Task: estimate the r2SCAN meta-GGA result for Cl on O's site in amorphous In-Ga-Zn oxide (In:Ga:Zn = 5:1:3) (charge +1, as a chloride ion, with Cl bonded to In at 2.44 Å, Zn at 2.47 Å, In at 2.81 Å) (remark: a learned potential made the glass).
Answer: highest harmonic wavenumber of the defect with the host atoms frozen 278 cm^-1 and net Bader charge of that chlorine atom -0.62 e

Task: estimate the r2SCAN meta-GGA result for interstitial chlorine in low-density amorphous InGaZnO4 (4.75 g/cm³) (charge -1, as a chloride ion, with Cl bonded to Zn at 2.31 Å, Zn at 2.41 Å) (remark: a learned potential made the glass).
Answer: highest harmonic wavenumber of the defect with the host atoms frozen 241 cm^-1 and net Bader charge of that chlorine atom -0.66 e

Q: What does r2SCAN meta-GGA give for Cl_O in amorphous In-Ga-Zn-O (In:Ga:Zn = 3:1:1) (charge +1, as a chloride ion, with Cl bonded to In at 2.52 Å, In at 2.53 Å) (remark: a learned potential made the glass)?
A: The highest harmonic wavenumber of the defect with the host atoms frozen is 276 cm^-1 and the net Bader charge of that chlorine atom is -0.65 e.

Task: estimate the r2SCAN meta-GGA result for O interstitial in amorphous In-Zn-O (In:Zn = 1:3) (charge -2, as an oxide ion, with O bonded to Zn at 1.98 Å, Zn at 1.99 Å, Zn at 2.03 Å, In at 2.18 Å) (remark: a learned potential made the glass).
Answer: highest harmonic wavenumber of the defect with the host atoms frozen 498 cm^-1 and net Bader charge of that oxygen atom -1.29 e